First-principles data

Formula & Space group & System & Theory & Result \\
\hline
trigonal InAl$_3$Sb$_3$As & No. 156 & +2% biaxial strain in (11$\bar{2}$0), no Poisson relaxation & PET-MAD-S 1.6 (machine-learned potential) & energy relative to the unstrained cell 8.829 meV/atom; mean in-plane stress, positive in tension 2.351 GPa \\
orthorhombic MnFe$_5$GeGa & No. 38 & +1.5% [010] uniaxial strain & DFT-HSE06 & density of states within about 0.2 eV of the Fermi level 0.319 states/eV per atom; spin polarisation near the Fermi level -17.18 %; largest spin moment on one atom 4.009 μB \\